DFT results

formula & case & theory & isotropic ¹⁴N hyperfine coupling a [MHz] & axial ¹⁴N hyperfine coupling b (A∥ = a + 2b) [MHz] & net spin on the atom (in its Voronoi cell) [electrons] \\
\hline
2H-AlN & gallium incorporated on the aluminum sublattice adjacent to magnesium incorporated on the aluminum sublattice ($\mathrm{Ga_{Al}}$–$\mathrm{Mg_{Al}}$), charge 0, spin 1/2, about Cs symmetry, nucleus: N with 3 Al at 1.84 to 1.88 Å and 1 Mg at 1.99 Å, 3.31 Å from the atom with the most spin, mean of 2 alike & DD-PBE0 on HSE06 geometries & 1.62 & 2.29 & 0.042 \\